DFT results

Compound	Space group	Case	experiment	Functional	Remark	Result
NiPt3	P4/mmm, #123	-	-	r2SCAN meta-GGA	-	net moment 0.51 μB/atom
Pd4In3Al	R3	-	-	r2SCAN meta-GGA	-	net moment 0.00 μB/atom
MgO	-	(100) face	ionisation energy 6.7 eV (rock-salt, (100) face)	r2SCAN+rVV10	-	ionization energy 5.46 eV
Ge2TeSe	R3m	-	-	HSEsol	-	net moment 0.00 μB/atom
ordered Hg0.25Zn0.75O	C2, #5	-	-	DD-r2SCANH with spin-orbit coupling	-	excess of the least direct gap over the band gap by DD-r2SCANH 0.08 eV
NaBi7Sc8(BO3)16	R-3, #148	-	-	r2SCANh	the magnetic order is undecided	largest atomic moment 0.08 μB; magnetisation 0.03 T
Hf3TeSe5	P31m, #157	-	-	r2SCAN+rVV10	-	net moment 0.00 μB/atom
LiCa4GaAs2Te3	P2/m, #10	-	-	r2SCAN+rVV10	-	shear modulus 31 GPa; Young's modulus 76 GPa
W5As4	I4/m, #87	-	-	DFT (PBEsol)	-	energy of formation -0.07 eV/atom
CsNbTe3	C2221, #20	-	-	r2SCAN+rVV10	-	bulk modulus 22 GPa
Na2Ge2O5	Ima2, #46	-	-	r2SCAN meta-GGA	-	net moment 0.00 μB/atom
ordered TaTe0.5Se1.5	P63/mmc, #194	-	-	r2SCAN meta-GGA	-	volume 24.9 Å³/atom
CuCo2O3(OH)	Pmn21, #31	-	-	r2SCAN+U	-	calculated band gap 1.88 eV
LaB6	Pm-3m, #221	-	density 4.76 g/cm³, cohesive energy 6.249 eV per atom (atomisation enthalpy at 298 K, laser-induced fluorescence)	r2SCAN meta-GGA	-	density 4.73 g/cm³; cohesive energy 6.50 eV/atom; states at Fermi level 0.113 per eV per atom
YMg5Zn14O(OH)20F19	P1	-	-	r2SCAN meta-GGA	-	shear modulus 46 GPa; Young's modulus 119 GPa
Li5NiCu2Sn3	I-4m2, #119	-	-	r2SCAN meta-GGA	-	energy of formation -0.29 eV/atom
LiTi2SiO2	P63/mmc	(10-10) surface	-	r2SCAN meta-GGA	-	work function 3.52 eV
Sc3SiS2	Immm	neutral S vacancy, S-rich	-	r2SCAN meta-GGA	-	defect formation energy 4.64 eV
Na5Bi6Te12	P2/m, #10	(207) face	-	r2SCAN+rVV10	may be polar	surface energy 0.34 J/m2
MgGe3O7	P-1, #2	-	-	r2SCAN meta-GGA	-	shear modulus 107 GPa; Young's modulus 274 GPa
KCu2NiO6	Cmcm, #63	-	-	r2SCAN meta-GGA	-	volume 13.5 Å³/atom
BiAlTe3	P21/m, #11	-	-	HSE06 hybrid DFT	-	calculated band gap 0.93 eV
HfTa2C	R-3m, #166	(0001) face	-	r2SCAN meta-GGA	-	surface energy 2.35 J/m2
ZrRuTe4	P21/m, #11	-	-	r2SCAN meta-GGA	-	net moment 0.00 μB/atom